At the RPA@r2SCAN level, Al3GaN4 (Amm2) shows an enthalpy of mixing ΔH_mix from the P42/mnm end members GaN and AlN of 4.495 meV atom⁻¹.